{"formula": "Ru3 Ta4", "sg": "P6/mmm", "xc": "PET-OMat-S (machine-learned potential)", "remark": "without LO-TO splitting", "highest Γ-point phonon frequency [cm⁻¹]": 270}
{"formula": "Ag1 Ca1 Ga1 La1", "sg": "F-43m", "xc": "PET-OMat-S (machine-learned potential)", "remark": "without LO-TO splitting", "highest Γ-point phonon frequency [cm⁻¹]": 164}
{"formula": "As1 Gd2 N1", "sg": "P4/mmm", "xc": "DFT-PBEsol", "remark": "without LO-TO splitting", "highest Γ-point phonon frequency [cm⁻¹]": 243}
{"formula": "BeZnGe2As4", "sg": "I-42m", "xc": "DFT-PBEsol", "remark": "without LO-TO splitting", "highest Γ-point phonon frequency [cm⁻¹]": 530}
{"formula": "Bi2 Li2 Mg1 Zn1", "sg": "P-4m2", "xc": "hybrid DFT (HSE06)", "remark": "without LO-TO splitting", "highest Γ-point phonon frequency [cm⁻¹]": 326}
{"formula": "Al1 Mg1 Ru1", "sg": "Pmmm", "xc": "HISS", "remark": "without LO-TO splitting", "highest Γ-point phonon frequency [cm⁻¹]": 404}
{"formula": "Al1 C1 Ti2", "sg": "R-3m", "case": "ε_biax = -1.5% in the (11-20) plane", "xc": "DFT (r2SCAN)", "remark": "without LO-TO splitting", "highest Γ-point phonon frequency [cm⁻¹]": 677}
{"formula": "CaTa2O6", "sg": "P4/mmm", "xc": "GAM", "remark": "without LO-TO splitting", "highest Γ-point phonon frequency [cm⁻¹]": 864}
{"formula": "Sr4Ti3O10", "sg": "I4/mmm", "case": "-1% biaxial strain in the (001) plane", "xc": "DFT (r2SCAN)", "remark": "without LO-TO splitting", "highest Γ-point phonon frequency [cm⁻¹]": 725}
{"formula": "As1 Ca2 P1 S6", "sg": "R3", "case": "+1% biaxial strain in (0001), no Poisson relaxation", "xc": "rVV10", "remark": "without LO-TO splitting", "highest Γ-point phonon frequency [cm⁻¹]": 527}
{"formula": "AuLiCuPSe4", "sg": "I-4", "case": "+1.5% uniaxial strain along [001], other dimensions held", "xc": "PET-MAD-S 1.6 (machine-learned potential)", "remark": "without LO-TO splitting", "highest Γ-point phonon frequency [cm⁻¹]": 374}
{"formula": "Sc3ZnGa2", "sg": "P4/mmm", "xc": "DFT (r2SCAN)", "remark": "without LO-TO splitting", "highest Γ-point phonon frequency [cm⁻¹]": 233}